Q: What does r2SCAN give for an additional tungsten atom in the amorphous Ni$_{50}$Zr$_{50}$ matrix (optimized from starting points in the largest free-volume pockets, avg. over sites) (remark: a learned potential made the glass)?
A: The Bader charge of W (at rest) is -0.88 e, the Bader volume of W (at rest) is 22.3 Å³, the magnetic moment of W (at rest) is 0 μB and the distance from W to its nearest atom (at rest) is 2.48 Å.

Task: estimate the LAK on r²SCAN geometries result for an O atom (bonded to 2 In and 1 Ga; 3.43 Å from the defect) at interstitial H (charge -1; as a hydroxyl; nearest metals In at 2.5 Å, In at 2.6 Å, In at 2.7 Å, In at 2.7 Å and In at 3.0 Å) in amorphous In-Ga-Zn-O (In:Ga:Zn = 10:1:1) (remark: such values missed their lab check; a learned potential made the glass; it may ionize in a larger cell; metals trap two of the electrons, and in HSE06 such forms are almost never as stable as charge +1; includes a lasting rearrangement of the glass).
Answer: quadrupole coupling C_Q of ¹⁷O -4.83 MHz

Q: What does r2SCAN give for an O atom (bonded to 1 In and 2 Ga; 3.13 Å from the defect) at interstitial H (charge +1; as a hydroxyl; nearest metals Ga at 2.5 Å, Ga at 2.6 Å, In at 2.7 Å, Ga at 3.2 Å and Ga at 3.4 Å) in amorphous In-Ga-O with In:Ga = 1:5 (remark: such values missed their lab check; a learned potential made the glass; includes a lasting rearrangement of the glass)?
A: The quadrupole coupling C_Q of ¹⁷O is 6.49 MHz and the field-gradient asymmetry η is 0.32.

Task: estimate the PBEsol on HSE06 geometries result for a S–N defect pair ($\mathrm{S_{O}}$–$\mathrm{N_{O}}$) in low quartz (silicon dioxide) (charge 0, spin 1/2, about C1 symmetry, nucleus: Si with 3 O at 1.61 to 1.62 Å and 1 N at 1.69 Å, 1.69 Å from the atom with the most spin).
Answer: net spin on the atom (in its Voronoi cell) 0.009 electrons

Q: What does r2SCAN give for a Si–Si defect pair ($\mathrm{Si_{Y}}$–$\mathrm{Si_{Y}}$) in cubic yttrium(III) oxide (space group Ia$\bar{3}$, cubic) (charge +2, C1 symmetry, local vibrational mode: the 5th highest of 8)?
A: The share of the mode's kinetic energy (on one of the defect's two Si) is 0.33, the share of the mode's kinetic energy (on an O 1.69 Å from the defect's Si, the highest in share of 4 such) is 0.31, the share of the mode's kinetic energy (on an O 1.69 Å from the defect's Si, the 2nd highest in share of 4 such) is 0.09, the share of the mode's kinetic energy (on the other of the defect's two Si) is 0.06, the share of the mode's kinetic energy (on an O 1.68 Å from the defect's Si) is 0.04 and the share of the mode's kinetic energy (on an O 1.69 Å from the defect's Si, the 3rd highest in share of 4 such) is 0.04.

Q: What does PBEsol give for germanium-doped wurtzite ZnO (2.08% of the cation sites) with 2.08% compensating cation vacancies (no applied stress, one SQS realization with cell contents Zn$_{46}$GeO$_{48}$) (remark: not checked against measurements)?
A: The lattice constant a is 3.232 Å and the lattice constant c is 5.209 Å.

Task: estimate the r²SCAN+rVV10 on rev-vdW-DF2 geometries result for an ordered monolayer of the phosphonic acid C6H7O3P (R-PO(OH)2 → RPO3H* + H*, R = phenyl, H* on a surface anion) on bare La$_{2}$O$_{3}$(0001) in its hexagonal polymorph (3.74 molecules/nm², 2 per cell) (remark: not checked against measurements; protons moved, so the layer isn't quite the equation's product; includes a rearrangement of the surface).
Answer: reaction energy per molecule (from the uncoated surface and the gas, negative if favourable) -4.21 eV

Task: estimate the LAK with a full core hole on r²SCAN geometries result for an O atom (neighbours Zn at 2.01 Å (which has 4 O), Zn at 2.10 Å (4 O), In at 2.13 Å (4 O), In at 2.28 Å (6 O); 2.85 Å from the defect) at an O vacancy (charge 0; the missing O was bonded to 1 In, 1 Ga and 2 Zn; nearest metals Ga at 1.6 Å, Zn at 1.8 Å, In at 2.2 Å, Zn at 2.6 Å and Ga at 3.5 Å) in reduced-density amorphous InGaZnO$_{4}$ (ρ = 5.53 g cm⁻³) (remark: such values missed their lab check; a learned potential made the glass).
Answer: shift of the onset of the O K-edge absorption (relative to the same atom without the defect) -0.31 eV and shift of the centroid of the O K-edge absorption (relative to the same atom without the defect) -0.06 eV

Task: estimate the B3LYP-D4/C-PCM result for the third intermediate in the aqueous oxidation of the In-N bond of InCl2(H2O)-NH2 (a cluster model of InN) by Br2 (3 further explicit waters, etchant at 1 mol/L, multistep oxidation; at this point: with the bond whole and a new group other than water on the metal after the oxidant has split).
Answer: In-N distance (bond to the leaving group) 2.373 Å, In-Br distance (new bond) 2.643 Å and angle between the new bond and the bond to the leaving group 83 degrees

Task: estimate the BEEF-vdW on rescaled rev-vdW-DF2 geometries result for a layer of atomic F on the Si-terminated C49-TiSi2(021) surface (axes a < c < b, 4.9 F atoms/nm²) (remark: the same calculation in rev-vdW-DF2 missed its lab check on pure metals; the real surface would probably be partly covered by its own adatoms).
Answer: mean adsorption energy per F atom (F taken from gaseous HF minus ½ H2, negative if exothermic) -1.26 eV

Q: What does r²SCAN+rVV10 give for a free-standing (101) film of 6 cation layers cut from rutile (P42/mnm) GeO2 (2×1 cell, with 2 × (O added as a peroxide) on each face per 46 Å² cell) (remark: not checked against measurements)?
A: The mean cation Bader charge in cation layer 1 (counted from the surface, mean of both faces) is 2.47 e, the mean cation Bader charge in cation layer 2 (counted from the surface, mean of both faces) is 2.58 e and the mean cation Bader charge in cation layer 3 (counted from the surface, mean of both faces) is 2.59 e.

Task: estimate the r2SCAN result for an O atom (bonded to 2 Ga and 1 Zn at 1.81 to 1.93 Å) in amorphous In-Ga-Zn-O (In:Ga:Zn = 1:3:2) (defect-free, melt-quenched sample 6) (remark: such values missed their lab check; a learned potential made the glass).
Answer: quadrupole coupling C_Q of ¹⁷O 5.01 MHz and field-gradient asymmetry η 0.31